Simulation summary

We ran PBEsol ΔSCF on r2SCAN+rVV10 geometries on an N atom (bonded to 2 C and Hf) of intact adsorbed HfCp(NMe2)3 on bare, unpassivated amorphous InGaZnO4 (coverage 0.86 per nm²) (remark: not checked against measurements; one small patch, and a learned potential made the glass) and found that its N 1s CLS referenced to N bonded to 2 C and Hf in free CpHf(NMe2)3, average of 3 like atoms is 0.33 eV.
When an N atom (in C4H12NO3Si; bonded to 2 C and Si; accepting an H bond from O) of the adsorbed product of the step O-SiH2(NEt2)* + O3 → O-SiH(NEt2)(OOOH)* (earlier: SiH2(NEt2)2 binds at O-H and loses NEt2 as HNEt2) on α-cristobalite SiO2(101) with 4.9 single silanols per nm² (coverage 0.61 per nm²) is calculated with PBEsol ΔSCF on r2SCAN+rVV10 geometries (remark: not checked against measurements; the product may have lower forms), the N 1s chemical shift of binding energy relative to N bonded to 2 C and Si in free-molecule SiH2(NEt2)2 is 0.80 eV.
When an N atom (bonded to 3 Si at 1.72 to 1.77 Å; 3.8 Å from the defect's centre; 1.7 Å into the amorphous Si4O5N2 from the interface) at a Si dangling bond (backed by three Si, a model of the Pb1 centre) with added O (charge +1; 0.5 Å into the Si from the interface) in a stack of Si4O5N2 on (001) silicon is calculated with PBEsol ΔSCF on HSE06 geometries (remark: atoms' shifts narrowly missed their lab check; one small model of the interface), the EB − ⟨EB⟩ for N 1s (average taken inside the amorphous Si4O5N2 without the defect) is -0.09 eV, the initial-state part of ΔEB(N 1s) w.r.t. the mean EB of interior sites in amorphous Si4O5N2 with the defect absent is 0.40 eV and the core-hole screening part of the nitrogen 1s XPS peak shift from the mean position inside the defect-free amorphous Si4O5N2 layer is -0.49 eV.
When an N atom (bonded to 6 Ti at 2.13 to 2.14 Å; 3.0 Å from the defect's centre; 3.5 Å into the electrode from the electrode's outer plane that the polarization points away from) at an N vacancy (1.1 Å into the electrode from the electrode's outer plane that the polarization points towards) in a stack of orthorhombic Hf0.5Zr0.5O2 between TiN(111) electrodes with 5.6 more O per nm² is calculated with PBEsol ΔSCF on r2SCAN geometries (remark: atoms' shifts narrowly missed their lab check; one small model of the interface; the oxide has a head-to-head domain wall), the EB(N 1s, with defect) − EB(N 1s, same atom without defect) is 0.08 eV, the ΔEB^initial(N 1s) vs. the same atom without the defect is 0.07 eV and the final-state component of the N 1s CLS vs. the same atom in the defect-free cell is 0.01 eV.
We ran HSE06 ΔSCF on an N atom (bonded to 1 H at 1.01 Å, 1 Al at 1.91 Å and 2 Ga at 1.96 to 1.97 Å; bonded to the added H; 6.1 Å into the Al0.25Ga0.75N from the interface at the N face (000-1) of Al0.25Ga0.75N) at interstitial H (charge +1; 5.1 Å into the Al0.25Ga0.75N from the interface at the N face (000-1) of Al0.25Ga0.75N) in a stack of Al0.25Ga0.75N with Si3N4 films on its polar faces (remark: atoms' shifts narrowly missed their lab check; one small model of the interface) and found that its ΔEB(N 1s) with respect to the mean EB inside the Al0.25Ga0.75N without the defect is 1.23 eV.
We ran r2SCAN ΔSCF on r2SCAN+rVV10 geometries on an N atom (bonded to H and 2 C, and to Ir of the surface) of intact adsorbed HNEtMe on clean Ir(111) (coverage 0.98 per nm²) (remark: not checked against measurements) and found that its core-level N 1s binding-energy shift (relative to N bonded to H and 2 C in gaseous HNEtMe, after adding the adsorbate-free surface's work function) is 0.65 eV, its initial-state part of the N 1s shift (relative to N bonded to H and 2 C in gaseous HNEtMe, after adding the adsorbate-free surface's work function) is 3.75 eV and its final-state (screening) part of the N 1s shift (relative to N bonded to H and 2 C in gaseous HNEtMe, after adding the adsorbate-free surface's work function) is -3.10 eV.
We ran r2SCAN ΔSCF on HSE06 geometries on an N atom (bonded to 3 Si at 1.74 to 1.82 Å; 3.4 Å from the defect's centre; 0.7 Å into the amorphous Si3N4 from the interface) at an N vacancy (charge -1; 1.2 Å into the amorphous Si3N4 from the interface) in a stack of Si3N4 on (111) silicon (remark: atoms' shifts narrowly missed their lab check; one small model of the interface) and found that its EB(N 1s, with defect) − EB(N 1s, same atom without defect) is -0.82 eV.
When an N atom (in C4H12N2Zr; bonded to 2 C and Zr; accepting an H bond from O) of the adsorbed product of the step O-H* + O-Zr(NMe2)3* → (O)2Zr(NMe2)2* + HNMe2 (earlier: Zr(NMe2)4 binds at O-H and loses NMe2 as HNMe2) on hydroxylated m-ZrO2(-111) at a bridging OH coverage of 4.5 nm⁻² (coverage 0.75 per nm²) is calculated with HSE06 ΔSCF on r2SCAN+rVV10 geometries (remark: not checked against measurements; the product may have lower forms), the binding-energy shift of the N 1s photoelectron peak relative to the N site bonded to 2 C and Zr in the gas-phase TDMAZ precursor is -0.54 eV.
When an N atom (bonded to 2 Al at 1.93 to 2.10 Å and 2 Ga at 1.93 to 1.96 Å; 3.2 Å from the defect's centre; 0.8 Å into the Al0.25Ga0.75N from the interface at the N face (000-1) of Al0.25Ga0.75N) at an N dangling bond (backed by three Al) (charge -1; 1.3 Å into the Al0.25Ga0.75N from the interface at the N face (000-1) of Al0.25Ga0.75N) in a stack of Al2O3/Al0.25Ga0.75N(0001) is calculated with HSE06 ΔSCF (remark: atoms' shifts narrowly missed their lab check; one small model of the interface; the glass has partly ordered), the ΔEB(N 1s) with respect to the mean EB inside the Al0.25Ga0.75N without the defect is -0.73 eV.
We ran PBEsol ΔSCF on r2SCAN+rVV10 geometries on an N atom (in C4H12InN2; bonded to 2 C and In, and to Zn of the surface) of the adsorbed product of the step O-H* + In(NMe2)3 → O-In(NMe2)2* + HNMe2 on (0001) face of wurtzite-structure ZnO after hydroxylation, carrying 5.6 OH bridges per nm² (coverage 0.92 per nm²) (remark: not checked against measurements; the slab has an unscreened polarization field; the product may have lower forms) and found that its core-level N 1s binding-energy shift (relative to N bonded to 2 C and In in gaseous In(NMe2)3) is -1.85 eV.
When a fluorine atom occupying an oxygen lattice site complexed with a nitrogen atom occupying an oxygen lattice site in zircon (ZrSiO4) (charge 0, atom: N with 1 Si at 1.62 Å and 2 Zr at 2.08 to 2.14 Å, part of the defect) is calculated with PBEsol ΔSCF on r2SCAN geometries (remark: such values missed their lab check), the N 1s BE shift referenced to the nitrogen-on-oxygen defect with charge -1 is 0.64 eV.
When an N atom (bonded to 3 Ga at 1.81 to 1.89 Å; 2.7 Å from the defect's centre; 1.2 Å into the GaN from the interface at the N face (000-1) of GaN) at an N vacancy (charge +3; 3.3 Å into the GaN from the interface at the N face (000-1) of GaN) in a stack of GaN with Si3N4 films on its polar faces is calculated with r2SCAN ΔSCF on HSE06 geometries (remark: atoms' shifts narrowly missed their lab check; one small model of the interface; a final state kept from drawing electrons into an empty level), the EB(N 1s, with defect) − EB(N 1s, same atom without defect) is 1.58 eV.
We ran HSE06 ΔSCF on r2SCAN+rVV10 geometries on an N atom (in C16H41HfN4; bonded to 2 C and Hf; one of 3 alike) of reacted Hf(NEt2)4 (turned into C16H41HfN4 (with H from the slab, on O)) on am-Al2O3 with a surface OH concentration of 7.2 per nm² (coverage 0.45 per nm²) (remark: not checked against measurements; one small patch, and a learned potential made the glass; the surface is metastable, as it has a lower form; other products may be lower) and found that its N 1s binding energy shift with respect to N bonded to 2 C and Hf in gas-phase tetrakis(diethylamido)hafnium is -0.32 eV.
When a cadmium atom occupying a gallium lattice site complexed with interstitial hydrogen in hexagonal GaN (charge 0, atom: N with 3 Ga at 1.90 to 1.91 Å and 1 Cd at 2.16 Å, 2.2 Å from the defect) is calculated with HSE06 ΔSCF on r2SCAN geometries (remark: such values missed their lab check), the binding-energy shift of the N 1s photoemission peak from its position in the defect-free material is -0.54 eV.
When an N atom (in C2H6N; bonded to 2 C, and to In of the surface) of the adsorbed product of the step Hf(NMe2)4 → Hf(NMe2)3* + NMe2* on bare, unpassivated (110) InAs (coverage 0.64 per nm²) is calculated with PBEsol ΔSCF on r2SCAN+rVV10 geometries (remark: not checked against measurements; the product may have lower forms), the N 1s XPS peak shift in binding energy, with N bonded to 2 C and one Hf in vapor-phase Hf(NMe2)4 set to zero is -1.31 eV.
We ran r2SCAN ΔSCF on r2SCAN+rVV10 geometries on an N atom (bonded to 2 C and Si, and to Cu of the surface) of intact adsorbed SiH2(NEt2)2 on bare Cu(111) (coverage 0.67 per nm²) (remark: not checked against measurements) and found that its core-level N 1s binding-energy shift (relative to N bonded to 2 C and Si in gaseous SiH2(NEt2)2, after adding the adsorbate-free surface's work function) is -0.06 eV, its initial-state part of the N 1s shift (relative to N bonded to 2 C and Si in gaseous SiH2(NEt2)2, after adding the adsorbate-free surface's work function) is 2.38 eV and its final-state (screening) part of the N 1s shift (relative to N bonded to 2 C and Si in gaseous SiH2(NEt2)2, after adding the adsorbate-free surface's work function) is -2.44 eV.